rev-vdW-DF2 predicts that GaBN2 (#156) has a volume of 12.9 Å³ per atom.
DFT (PBEsol) predicts that Ge5Si9 (#160) (-0.5% (10-10) biaxial strain) (remark: doubtful: the gap is so narrow that the bands may be inverted) has a direction-averaged hole mass m_h (harmonic mean) of 0.170 m₀.
DFT (PBEsol) gives WNb (#65) (under uniaxial strain of +1.5% in the [010] direction, other dimensions fixed) a mean NN distance of 2.779 Å, a shortest W nearest-neighbour distance of 2.779 Å and a longest center-to-vertex distance in the W coordination polyhedron of 2.796 Å.
PET-OMAD-S (machine-learned potential) predicts that NbSiC2 (#160) has a volume of 12.2 Å³ per atom.
PET-OMat-S+D3(BJ) (machine-learned potential) predicts that monoclinic InSe (#12) has a volume of 25.2 Å³ per atom.
HSE06@PBE gives Ge2SbBiSe5 (#156) a calculated band gap E_g of 0.51 eV.
rev-vdW-DF2 gives Sn2ZrSe6 (#12) a mean bond length between the Zr site and its 6 nearest neighbours of 2.717 Å.
WC gives AlInMgO4 (#160) (+1.5% uniaxial deformation along [0001]) a calculated direct gap E_g,dir of 2.701 eV.